NiCl₂, atomically thin sheet, +2.4% biaxial strain in its plane
functional: HSE
ionization potential: 8.12 eV